Crystal, Space group, System, Method, Result
Ba2ZrRuO6, I4/mmm, on the lattice of Sr2ZrRuO6, GGA-PBE, DOS within ~0.2 eV of EF 0.248 states/eV per atom; degree of spin polarisation around EF -94.82 %; maximum site-projected spin moment 1.380 Bohr magnetons
IrO2, P42/mnm, -, RPBE, DOS within ~0.2 eV of EF 0.519 states/eV per atom
ReSeTe, -, "sheet, on the lattice of WSeTe", DFT-LDA, DOS within ~0.2 eV of EF 1.099 states/eV per atom
Nb1 Se6 Y1, -, nanosheet, GGA-PBE, DOS within ~0.2 eV of EF 0.345 states/eV per atom